DFT results

orthorhombic Hf3Ge2P (Immm, no. 71) | r2SCAN | formation enthalpy -0.92 eV atom⁻¹
monoclinic Sc3ZnO (C2/m, no. 12) | r2SCAN | formation enthalpy -1.41 eV atom⁻¹
hexagonal LaRhPdIn (P-6m2, no. 187) | r2SCAN | formation enthalpy -0.76 eV atom⁻¹
Sc2Ru5GeB2 (P4/mbm) | r2SCAN | formation enthalpy -0.64 eV atom⁻¹